Computed values

Crystal  Case  Functional  Bader net atomic charge on the reacting Sc atom, transition state [e]  Bader net atomic charge on the reacting H atom, transition state [e]
clean GaN(10-10)  reaction NH3(g) → NH2* + H* (dissociative adsorption; NH2 goes to the Sc atom and H to the N atom) at two bonded surface atoms (bare Sc and bare N), 1.32 nm² cell  r2SCAN+rVV10  1.96  0.47